First-principles data

## famatinite Cu3SbS4 (space group I-42m), -0.5% strain applied along the [001] axis
r2SCAN results
N(E) within ~0.2 eV of E_F: 0.141 states/eV per atom
strain energy per atom: 0.087 meV per atom
uniaxial stress σ (positive in tension): -0.257 GPa

## B19 MoRh
vdW-DF-cx results
N(E) within ~0.2 eV of E_F: 0.801 states/eV per atom
Fermi velocity averaged over the Fermi surface: 5.028 10⁵ m/s

## D0a MoNi3, +2.4% biaxial strain parallel to (001)
HSE06 results
N(E) within ~0.2 eV of E_F: 0.461 states/eV per atom
strain energy per atom: 16.92 meV per atom
average in-plane normal stress (+ tensile, − compressive): 9.745 GPa

## Lu2Ni4InSi3 (space group P-4m2)
r2SCAN results
N(E) within ~0.2 eV of E_F: 0.512 states/eV per atom

## Co3Al4 (space group I4/mmm), +0.75% biaxial strain parallel to (001)
r2SCAN results
N(E) within ~0.2 eV of E_F: 0.264 states/eV per atom
spin polarisation near the Fermi level: -4.85 %
largest local magnetic moment (spin contribution): 1.554 μB

## V2TiSi2C5 (space group P3m1), +1% biaxial strain parallel to (0001)
LDA results
remark: doubtful: the average over energy may be far from the value at the Fermi level itself, and can even change the other way
N(E) within ~0.2 eV of E_F: 0.496 states/eV per atom

## NiAu5Ga2Bi2 (space group P3m1)
LDA results
N(E) within ~0.2 eV of E_F: 0.401 states/eV per atom

## BaPdPt2O6 (space group Cmmm), using the SrPdPt2O6 cell parameters
PBEsol results
N(E) within ~0.2 eV of E_F: 0.241 states/eV per atom
Hill-averaged shear modulus G_H: 40.76 GPa
E_VRH: 115.5 GPa
polycrystalline shear wave velocity: 2.025 km/s
elastic Debye temperature θ_D: 297.2 K

## ZnHfNbC (space group P2/m), using the MgHfNbC cell parameters
r2SCAN results
N(E) within ~0.2 eV of E_F: 0.526 states/eV per atom
Hill-averaged shear modulus G_H: 56.29 GPa
E_VRH: 136.5 GPa
ν_H: 0.212
longitudinal wave velocity of the polycrystalline aggregate: 4.250 km/s
polycrystalline shear wave velocity: 2.568 km/s

## LaGaAsBi (space group C2221)
PBEsol results
N(E) within ~0.2 eV of E_F: 0.092 states/eV per atom

## Lu2O (space group P-3m1)
HSE06 results
N(E) within ~0.2 eV of E_F: 0.701 states/eV per atom
Fermi velocity averaged over the Fermi surface: 4.406 10⁵ m/s

## La2FeRhGe4 (space group Amm2)
LAK results
remark: doubtful: the average over energy may be far from the value at the Fermi level itself, and can even change the other way
N(E) within ~0.2 eV of E_F: 0.383 states/eV per atom

## LaSi4C4 (space group P-6m2)
HSE06 results
N(E) within ~0.2 eV of E_F: 0.285 states/eV per atom

## CSe2 (space group P63/mmc)
TPSS results
N(E) within ~0.2 eV of E_F: 0.588 states/eV per atom

## VFeIrNi (space group Pmmm), -1% biaxial strain parallel to (001)
HLE17 results
remark: doubtful
N(E) within ~0.2 eV of E_F: 0.658 states/eV per atom
Fermi velocity averaged over the Fermi surface: 3.986 10⁵ m/s
spin polarisation near the Fermi level: -51.86 %
largest local magnetic moment (spin contribution): 2.816 μB

## CrRu8 (space group I4/mmm)
r2SCAN results
N(E) within ~0.2 eV of E_F: 1.102 states/eV per atom
Hill-averaged shear modulus G_H: 174.0 GPa
E_VRH: 442.9 GPa
elastic modulus C11: 601.8 GPa
elastic modulus C12: 121.0 GPa
elastic modulus C13: 251.6 GPa

## Fe7Si (space group I4/mmm)
LDA results
N(E) within ~0.2 eV of E_F: 0.938 states/eV per atom
spin polarisation near the Fermi level: 32.10 %
Hill-averaged shear modulus G_H: 117.5 GPa
E_VRH: 305.0 GPa
elastic modulus C11: 436.5 GPa
elastic modulus C12: 94.29 GPa

## Al3N2As (space group I-4m2), +0.75% biaxial strain parallel to (001)
LDA results
N(E) within ~0.2 eV of E_F: 0.063 states/eV per atom

## InGeP (space group P63mc), -4.5% biaxial strain parallel to (11-20)
LDA results
N(E) within ~0.2 eV of E_F: 0.330 states/eV per atom

## SbB2NAs2 (space group Imm2), at 3 GPa
MS-B86bl results
N(E) within ~0.2 eV of E_F: 0.224 states/eV per atom

## Cr2Ir3Pt3 (space group Fmmm), using the Cr2Co3Ir3 cell parameters
r2SCAN results
N(E) within ~0.2 eV of E_F: 0.755 states/eV per atom
spin polarisation near the Fermi level: 57.42 %
largest local magnetic moment (spin contribution): 2.482 μB

## PrNiSi (space group P4/nmm)
HISS results
N(E) within ~0.2 eV of E_F: 0.525 states/eV per atom
spin polarisation near the Fermi level: 15.80 %
largest local magnetic moment (spin contribution): 2.044 μB

## La2Ru2CPb2 (space group C2/m), at 2 GPa
TASK results
N(E) within ~0.2 eV of E_F: 0.438 states/eV per atom

## Cu5Al3 (space group P3m1)
HSE06 results
remark: doubtful
N(E) within ~0.2 eV of E_F: 0.230 states/eV per atom